DFT results

* Sc4FeAl3 (P4/mmm, No. 123): HSE06 calculated band gap 0.0 eV
* ZrSn4S2Se8 (Cm, No. 8): r2SCAN-L calculated band gap 0.4 eV